{"compound": "monoclinic V5Te8(001) surface", "space_group": "C2/m", "system": "terminated by 2 Te over V and, on the other side, terminated by Te over Te and 2 V", "method": "r2SCAN+rVV10", "mean surface energy [J/m²]": 0.76, "mean tensile surface stress averaged over directions [N/m]": 0.7}